First-principles data

Al5Sc4Ca (P4/mmm) by r²SCAN -> average net Bader charge per Ca atom 1.22 e, average net Bader charge per Sc atom 1.29 e, average net Bader charge per Al atom -1.28 e
RuCoSi (P4/nmm) by r²SCAN -> average net Bader charge per Co atom -0.12 e, average net Bader charge per Ru atom -0.35 e, average net Bader charge per Si atom 0.48 e
Al3Zn2La (P6/mmm) by r²SCAN -> average net Bader charge per La atom 1.35 e, average net Bader charge per Zn atom -1.14 e, average net Bader charge per Al atom 0.31 e
Au5Ho2F21 (P-1) by r²SCAN -> average net Bader charge per Ho atom 2.43 e, average net Bader charge per Au atom 1.59 e, average net Bader charge per F atom -0.61 e